How well do first-principles methods describe Be15Ta6Ni8 (Fm-3m)?

Lattice constant a
- calculated, PBE: 10.68 Å
- lab: 10.68 Å (G phase, Mg6Cu16Si7 type)